- Sn2Si5C6Ge [R3m], N substituting for C (site 4 of 6), 1 in 18: DFT-LDA (remark: doubtful: it includes the strain energy of another functional's geometry) substitution energy E_sub -0.56 eV
- Mn2Ni7Y3 [C2/m], Re dopant on a Mn site (ReMn), substitution level 1/6: DFT-LDA (remark: doubtful: it includes the strain energy of another functional's geometry) substitution energy E_sub -0.07 eV
- ordered Mg0.75Zn0.25O [P-43m], N dopant on an O site (NO), substitution level 1/16: N12 substitution energy E_sub 6.03 eV
- Au3Ba2SnZn4 [C222], Ag dopant on a Zn site (AgZn) (site 2 of 3), substitution level 1/12: PET-MAD-S 1.6 (machine-learned potential) substitution energy E_sub 0.44 eV